CsGa3(SeO3)2F6 (space group No. 186) by r2SCAN -> electron band mass 4.70 m0
FrCm(SeO4)2 (space group No. 147) by r2SCAN -> electron band mass 0.63 m0
potassium calcium chromium fluoride KCaCrF6 (space group No. 163) by r²SCAN+U -> electron band mass 43.00 m0
Ag3CuF6 (space group P21/c) by r2SCAN -> electron band mass 5.70 m0
Ag2HgSiS4 (space group No. 31) by r2SCAN -> electron band mass 0.22 m0
cesium cadmium zinc oxide Cs2CdZn2O4 (space group No. 12) by r2SCAN -> electron band mass 0.36 m0
cesium sodium magnesium hydride Cs2NaMg2H7 (space group No. 139) by r²SCAN+rVV10 -> electron band mass 0.70 m0
Fe2VSe3 (space group P21/m) by r²SCAN+rVV10 -> electron band mass 8.50 m0
strontium aluminum nitride Sr3Al2N4 (space group No. 15) by r2SCAN -> electron band mass 1.20 m0
La3O3Se (space group R-3) by r2SCAN -> electron band mass 0.92 m0
sodium thallium copper chloride NaTlCuCl6 (space group No. 5) by r²SCAN+rVV10 -> electron band mass 17.00 m0
C15H12S8 (space group No. 14) by r²SCAN+rVV10 -> electron band mass 21.00 m0
magnesium manganese fluoride MgMnF5 (space group No. 14) by r²SCAN+U -> electron band mass 15.00 m0
S2O5F2 (space group P-421c) by r²SCAN+rVV10 -> electron band mass 0.77 m0
SrNdIO6 (space group No. 163) by r2SCAN -> electron band mass 0.72 m0
MnGe2F6 (space group No. 14) by r²SCAN+U -> electron band mass 1.40 m0
Er2Mo3O10(SeO3)2·H2O (space group No. 11) by r2SCAN -> electron band mass 2.00 m0
lutetium zirconium oxide Lu4Zr3O12 (space group No. 2) by r2SCAN -> electron band mass 2.00 m0
potassium tantalum molybdenum oxide K3Ta2MoO9 (space group No. 12) by r²SCAN+U -> electron band mass 0.54 m0
lanthanum beryllium titanium nitride LaBeTiN3 (space group No. 11) by r2SCAN -> electron band mass 1.10 m0
double perovskite Sm2NiMnO6 by r²SCAN+U -> electron band mass 2.00 m0
C15H19AgBrN3O (space group No. 2) by r²SCAN+rVV10 -> electron band mass 6.60 m0
potassium neodymium erbium telluride K2NdErTe4 (space group No. 10) by r²SCAN+rVV10 -> electron band mass 0.51 m0
Ba2CuO2I2 (space group No. 139) by r²SCAN+rVV10 -> electron band mass 0.99 m0
Cd5GeBr12 (space group No. 12) by r²SCAN+rVV10 -> electron band mass 0.42 m0
cesium uranium fluoride Cs3UF6 (space group No. 12) by r²SCAN+U -> electron band mass 0.50 m0
Mg2Al2Se5 (space group P-3m1) by r²SCAN+rVV10 -> electron band mass 0.22 m0
BaSrAg2H6 (space group C2/c) by r2SCAN -> electron band mass 0.58 m0
strontium hafnium vanadium oxide Sr2HfVO6 (space group No. 12) by r²SCAN+U -> electron band mass 1.20 m0
barium indium aluminum telluride Ba2InAlTe5 (space group No. 36) by r²SCAN+rVV10 -> electron band mass 0.81 m0
Li2PtPoO6 (space group Pnn2) by r2SCAN -> electron band mass 0.71 m0
cesium thallium arsenide Cs2TlAs (space group No. 38) by r²SCAN+rVV10 -> electron band mass 0.79 m0